crystal	symmetry	expt.	method	remark	formation energy [eV/atom]
SnAl₄Sb	P4/mmm	-	vdW-DF2	-	0.15
Zn₂Ba₃P₄	C2/m	-	vdW-DF3-opt2	-	-0.89
Ca3Lu4O9	R32	-	MACE-MPA-0+D3(BJ) (machine-learned potential)	-	-3.58
La₂PTe	P4/mmm	-	DFT (LDA)	-	-1.56
Co₄AlTa	F4̄3m	-	RPA@PBEsol	doubtful: it includes the strain energy of another functional's geometry	-0.16
Ca₄N₂ClI	P6̄m2	-	MACE-MPA-0+D3(BJ) (machine-learned potential)	-	-1.63
Li₂CaSrP₂	P3̄m1	-	DFT (r2SCAN)	-	-1.17
Ga₂TeSe	P4mm	-	MACE-MPA-0 (machine-learned potential)	-	-0.33
gallium(II) sulfide	R3m	GaS (P63/mmc): formation enthalpy -50 kcal/mol (298 K)	r2SCAN+D3(BJ)	-	-0.82
W4NbMo3	Cm	-	SevenNet-l3i5 (machine-learned potential)	-	-0.05
Al₃Pt₄Ti	P4/mmm	-	DFT (r2SCAN)	-	-1.00
GaMoB₄	P6/mmm	-	DFT (r2SCAN)	-	0.05
MgCdSe2	Cm	-	WC	-	-0.92
Sr₄Sb₃AsH₄	Cm	-	DFT (r2SCAN)	-	-0.73
CdCu₂SiS₂Se₂	Fmm2	-	DFT-PBEsol	-	-0.45
HfZrSe2Te2	P-3m1	-	hybrid DFT (HSE06)	doubtful: it includes the strain energy of another functional's geometry	-1.28